Computed values

Within PBE0-D3(BJ)//ωB97X-D3(BJ), H atom loss from gaseous ZnHBr to form ZnBr (remark: not checked against measurements) is found to have a dissociation energy at 0 K of 3.18 eV. Within r2SCAN+rVV10, the reaction NH2* → NH* + H* (decomposition of an adsorbed fragment; the group's H moves to a surface Si atom that is two bonds from its site) at two neighbouring atoms of a step's edge (Si-NH2 and bare Si) on otherwise hydrogen-terminated 4H-SiC(000-1) surface with steps one bilayer high (2.62 nm² cell) is found to have a TS distance between the H and Si atoms that become bonded of 1.69 angstrom, a d(N–H) at the TS (bond cleaved) of 1.62 angstrom and a lower-bound estimate of the transition structure's imaginary frequency of 1396 cm-1. Within HSE06-D3(BJ)//r2SCAN+rVV10, the reaction SiH3* → SiH2* + H* (decomposition of an adsorbed fragment; the group's H moves to a surface Ge atom that is bonded to its site, and its Si atom bonds to a surface Ge atom that is bonded to its site) at neighbouring atoms of two dimers in one row (Ge-SiH3 and Ge-H) on otherwise unpassivated Ge(001)-(2×1) (2.56 nm² cell) (remark: not checked against measurements; a state with two lone dangling bonds may have a lower, spin-polarized form) is found to have a reaction energy (ΔE_rxn) of 0.09 eV. Within harmonic transition-state theory on optB88-vdW//rev-vdW-DF2, the reaction Rh(hfac)* + O* → Rh(CF3C(O)CC(CF3)O)* + OH* on Rh(111) (hfac: hexafluoroacetylacetonate) (remark: the same calculation in rev-vdW-DF2 missed its lab check on barriers) is found to have a log10 of the forward reaction rate per site in s⁻¹ at unit coverages and 200 °C of -5.5, a log10 of the forward reaction rate per site in s⁻¹ at unit coverages and 300 °C of -2.2, a log10 of the forward reaction rate per site in s⁻¹ at unit coverages and 400 °C of 0.0 and a log10 of the backward rate constant in site⁻¹ s⁻¹ at 300 °C and unit coverages of 0.2.